DFT results

Within AM05, a free-standing 2D crystal of LiSbBr4 is found to have an electron affinity of 4.49 eV. A free-standing 2D crystal of W3MoSe8 (fixed MoW3S8 cell) was studied in PBEsol, where its electron affinity equals 3.67 eV. A free-standing 2D crystal of W3S5Se (uniaxially strained by +2.25% along a shortest lattice vector, transverse dimensions unchanged) was studied in PBE (remark: doubtful), where its electron affinity equals 3.90 eV. Within PBE+D4, a sheet of LiBr is found to have an electron affinity of 1.91 eV.